Computed values

Q: What does HSE06 hybrid DFT give for the (110) surface of ThSiO4 (I41/amd) (10.1 Å film)?
A: The theoretical Eg^dir is 5.812 eV.